Computed values

rhombohedral BaNi3V2O10H2 (space group R-3m) by r²SCAN → bulk elastic modulus 103 GPa
trigonal AlGa3CaSr (space group P3m1) by r²SCAN → bulk elastic modulus 45 GPa
HgCo2O4 (space group Pmma) by PBE → bulk elastic modulus 47 GPa
chalcopyrite SnCdP2 (space group I-42d) by r2SCAN+rVV10 → bulk elastic modulus 67 GPa
MnP-type ZrTe (space group Pnma) by PBE → bulk elastic modulus 88 GPa
orthorhombic OsVP (space group Pnma) by r²SCAN → bulk elastic modulus 234 GPa
rhombohedral VMgAgO4 (space group R-3) by r²SCAN → bulk elastic modulus 90 GPa
hexagonal HgLi2Na2As2 (space group P6_3/mmc), spin-unpolarized by r²SCAN → bulk elastic modulus 26 GPa
NiZnAs (space group F-43m) by r²SCAN → bulk elastic modulus 116 GPa
tetragonal Ti5Te4 (space group I4/m) by r2SCAN+rVV10 → bulk elastic modulus 51 GPa
rhombohedral TaAgO3 (space group R-3c) by r²SCAN → bulk elastic modulus 182 GPa
hexagonal CuIr (space group P-6m2) by r²SCAN → bulk elastic modulus 255 GPa
orthorhombic AlLi3N2 (space group Ibam) by r²SCAN → bulk elastic modulus 95 GPa
ZrBeB (space group P63/mmc) by r²SCAN → bulk elastic modulus 177 GPa
FeGa2O4 (space group Imma) by r2SCAN+rVV10 → bulk elastic modulus 203 GPa
tetragonal ScZnRbF6 (space group P4/nmm) by r²SCAN → bulk elastic modulus 83 GPa
cubic Pa3P4 (space group I-43d) by r²SCAN → bulk elastic modulus 134 GPa
monoclinic MnMgY2O6 (space group P2_1/c) by PBE → bulk elastic modulus 164 GPa
ScCo2Al (space group Fm-3m) by r²SCAN → bulk elastic modulus 162 GPa
trigonal PtBiTe (space group P3m1) by r²SCAN → bulk elastic modulus 46 GPa
cubic Tl3SbSe3 (space group P2_13) by r2SCAN+rVV10 → bulk elastic modulus 24 GPa
hexagonal Pd2MgEu (space group P6_3/mmc) by PBE → bulk elastic modulus 60 GPa
cubic Be20Ru2Mo (space group Fd-3m) by r²SCAN → bulk elastic modulus 145 GPa
tetragonal RhCoSrSi2 (space group I-4m2) by r²SCAN → bulk elastic modulus 84 GPa